crystal & space group & case & functional & remark & result \\
\hline
niobium rhodium germanide (NbRhGe) & F-43m & hole trapped by its own lattice distortion & DFT-r2SCAN & no self-trapped carrier was found & stabilisation energy of the self-trapped state 0.00 eV \\
ordered ZnGe$_{0.5}$Si$_{0.5}$P$_2$ & I-4 & hole trapped by its own lattice distortion & DFT-r2SCAN & no self-trapped carrier was found & stabilisation energy of the self-trapped state 0.00 eV \\
ilmenite-type ZnGeO$_3$ & R-3 & hole trapped by its own lattice distortion & DFT-r2SCAN & - & stabilisation energy of the self-trapped state 0.40 eV; level position above the VBM 1.21 eV; structural distortion energy ΔE$_{dist}$ 0.81 eV; hopping barrier 0.06 eV \\
sodium silver fluoride (Na$_4$AgF$_5$) & Immm & self-localized electron & DFT-r2SCAN & - & stabilisation energy of the self-trapped state 0.42 eV; trap level below the conduction band edge 1.88 eV; structural distortion energy ΔE$_{dist}$ 1.46 eV; hopping barrier 0.06 eV \\
AgCuGeSe$_3$ & Cc & hole trapped by its own lattice distortion & DFT-r2SCAN & no self-trapped carrier was found & stabilisation energy of the self-trapped state 0.00 eV \\
ordered W$_{0.5}$Mo$_{0.5}$S$_2$ & Amm2 & self-localized electron & r²SCAN+rVV10 & no self-trapped carrier was found & stabilisation energy of the self-trapped state 0.00 eV \\
BaGa(BO$_3$)F$_2$ & P6$_3$/m & self-localized electron & DFT-r2SCAN & - & stabilisation energy of the self-trapped state 0.61 eV; trap level below the conduction band edge 2.76 eV; structural distortion energy ΔE$_{dist}$ 2.15 eV; hopping barrier 0.61 eV \\
lanthanum yttrium telluride (LaYTe$_3$) & Cmcm & hole trapped by its own lattice distortion & r²SCAN+rVV10 & no self-trapped carrier was found & stabilisation energy of the self-trapped state 0.00 eV \\
ordered Hf$_{0.25}$Zr$_{0.75}$O$_2$ & I-42m & hole trapped by its own lattice distortion & DFT-r2SCAN & - & stabilisation energy of the self-trapped state 0.64 eV; level position above the VBM 2.34 eV; structural distortion energy ΔE$_{dist}$ 1.70 eV; hopping barrier 0.13 eV \\
ZnBeSe2 & I-42d & self-trapped electron & DFT-r2SCAN & no self-trapped carrier was found & stabilisation energy of the self-trapped state 0.00 eV \\
BaCl$_2$·H$_2$O & Pnma & hole trapped by its own lattice distortion & DFT-r2SCAN & - & stabilisation energy of the self-trapped state 1.04 eV; level position above the VBM 3.03 eV; structural distortion energy ΔE$_{dist}$ 1.99 eV; hopping barrier 0.35 eV \\
indium aluminum telluride (InAlTe$_3$) & Cc & self-localized electron & r²SCAN+rVV10 & no self-trapped carrier was found & stabilisation energy of the self-trapped state 0.00 eV \\
Cu3NbSe2S2 & Cmm2 & self-trapped hole & DFT-r2SCAN & no self-trapped carrier was found & stabilisation energy of the self-trapped state 0.00 eV \\
Ag$_2$PO$_3$F & C2/c & hole trapped by its own lattice distortion & DFT-r2SCAN & - & stabilisation energy of the self-trapped state 0.93 eV; level position above the VBM 1.79 eV; structural distortion energy ΔE$_{dist}$ 0.86 eV; hopping barrier 0.20 eV \\
strontium tungsten oxide (Sr$_3$WO$_6$) & R-3 & self-localized electron & DFT-r2SCAN & - & stabilisation energy of the self-trapped state 0.57 eV; trap level below the conduction band edge 1.48 eV; structural distortion energy ΔE$_{dist}$ 0.91 eV \\
ordered Hg$_{0.75}$Cd$_{0.25}$S & Pmn2$_1$ & hole trapped by its own lattice distortion & r²SCAN+rVV10 & no self-trapped carrier was found & stabilisation energy of the self-trapped state 0.00 eV \\